pseudomorphic Mo on W(110) (1 monolayer) was studied in r²SCAN+rVV10, where its vacuum level relative to the Fermi level equals 4.66 eV, its shortest distance between the first layer and substrate W atoms equals 2.65 Å, its net Bader charge per atom of the first layer equals -0.03 e, its abs(m_s) per atom in the topmost layer, Hirshfeld partitioning equals 0.00 Bohr magnetons and its top-layer d-band center, ε_d − E_F equals -0.18 eV.